Computed values

DFT-r2SCAN predicts that CoIn₃ (space group P4₂/mnm) has a r2SCAN work of adhesion to Zn(0001) of 1.28 J m-2 and a Wad/W_coh with Zn(0001) (r2SCAN) of 1.638.

DFT-r2SCAN gives wurtzite indium monoantimonide a r2SCAN work of adhesion to Zn(0001) of 0.47 J m-2, a γ_int with Zn(0001) (r2SCAN) of 0.30 J m-2 and a Wad/W_coh with Zn(0001) (r2SCAN) of 0.60.

DFT-r2SCAN gives D03 triiron silicide a r2SCAN work of adhesion to Zn(0001) of 2.11 J m-2, a γ_int with Zn(0001) (r2SCAN) of 0.42 J m-2 and a Wad/W_coh with Zn(0001) (r2SCAN) of 2.706.

DFT-r2SCAN predicts that ZrIn₃ (space group I4/mmm) has a r2SCAN work of adhesion to Zn(0001) of 1.00 J m-2, a γ_int with Zn(0001) (r2SCAN) of 0.39 J m-2 and a Wad/W_coh with Zn(0001) (r2SCAN) of 1.29.